{"formula": "a free-standing (111) film of 6 cation layers cut from polar orthorhombic (Pca21) ZrO2", "case": "polar axis c, with 1 × (OH⁻ added on the positive face and H⁺ added on the negative face), doped with 1 La for Zr and 1 interstitial H per 46 Å² cell, dopants in the outermost cation layer at the polarization's negative face", "xc": "r2SCAN+rVV10", "remark": "this method missed its lab check", "relative energy of La at this site vs. the film center (negative if more stable here) [eV per La]": -2.090}